Calculated properties

Compound  Space group  Case  Method  Remark  Work function [eV]  experiment
Zn₅AuCa₆  Cmmm  (100) facet, 7.7 Å film  BEEF-vdW  -  3.26  -
Pt₈Ge  I4/mmm  (100) facet, 12.4 Å film  SCAN+rVV10  -  5.26  -
YAg2GaAl  P4/nmm  (100) surface, 8.3 Å film  optB88-vdW  -  3.93  -
Ni₂Co₇Ir  C2/m  (110) facet, 9.8 Å film  r2SCAN meta-GGA  -  4.49  -
PdNb  C2/m  (100) facet, 13.6 Å film  DFT (PBEsol)  -  4.48  -
SnTe₂  P3̄m1  (0001) facet, 11.4 Å film  HISS  -  5.24  -
VHf₂CN₂  P3m1  (112̄0) facet, 7.9 Å film  HSE06 hybrid DFT  -  3.23  -
VTaN  P3m1  (112̄0) facet, 7.5 Å film  HSE06 hybrid DFT  -  3.51  -
Co4ZnAl5  P4/mmm  (110) surface, 8.0 Å film  DFT (PBEsol)  -  4.80  -
Ni₂Ir₅Fe₂  -  film with its surfaces parallel to the (001) planes, about 11 Å thick (on the ordered crystal's own axes), with Mn for the outermost Fe  DFT (PBEsol)  -  5.07  -
InZn₃Ca₄  I4/mmm  (100) facet, 10.4 Å film  HSE06 hybrid DFT  -  3.19  -
RuCu2Al6  P-3m1  (0001) surface, 10.2 Å film  DFT (PBEsol)  -  4.11  -
Pd₄MoW  P4/mmm  (101) facet, 10.6 Å film  r²SCAN+SOC  -  4.53  -
Ga₆CuPd₅  Cmmm  (010) facet, 13.0 Å film  DFT (PBEsol)  -  4.79  -
AlAu₃Mn₂  P4mm  (110) facet, 7.1 Å film  DFT (PBEsol)  -  4.74  -
Zn₄PtY₅  P4/mmm  (110) facet, 10.0 Å film  r2SCAN meta-GGA  -  3.45  -
PdV₅  C2/m  (110) facet, 11.4 Å film  HISS  -  3.60  -
MgB₂  -  film with its surfaces parallel to the (101̄1) planes, about 11 Å thick  r2SCAN meta-GGA  -  3.50  -
NbTa₂VC₄  R3m  (112̄0) facet, 7.7 Å film  DFT (PBEsol)  -  4.15  -
HoB₁₂  Fm3̄m  (001) facet, 3.7 Å film  PBEsol+U  doubtful: the cell isn't fully relaxed  5.86  HoB12 (phase not stated): work function = 4.43 eV (compact sample, effective value at 1900 K, thermionic emission)
Mo₂V₆Nb  C2/m  (001) facet, 8.7 Å film  HSE06 hybrid DFT  -  3.67  -
CaYRh2  P4/mmm  (110) surface, 7.1 Å film  DFT (PBEsol)  -  3.67  -
IrBi2  C2/m  (001) surface, 11.4 Å film  HISS  -  4.07  -
Hf2VC3  P-3m1  (10-10) surface, 10.9 Å film  v2-sregTM  -  3.43  -
InPdBa  P2₁3  (110) facet, 10.1 Å film  r²SCAN+SOC  -  2.46  -
Pt2Cu  Pnma  (100) surface, 7.6 Å film  HISS+SOC  -  5.42  -
B2 GaRh  -  (110) facet, 10.6 Å film  GAM  -  4.63  -
Mo₂V₂C₃  C2/m  (001) facet, 15.2 Å film  r2SCAN meta-GGA  -  3.60  -
ZrRhCuIn  F-43m  (110) surface, 6.8 Å film  DFT (PBEsol)  -  4.10  -
Al₂Zn₂Sr  -  film with its surfaces parallel to the (100) planes, about 8 Å thick (on the ordered crystal's own axes), with In for the outermost Al  r2SCAN meta-GGA  -  3.89  -
Ga₅Mn₂Ti  I4/mmm  (100) facet, 3.8 Å film  HSE06 hybrid DFT  doubtful  4.27  -
PdHfAs  P6̄2m  (101̄0) facet, 11.5 Å film  DFT (PBEsol)  -  3.82  -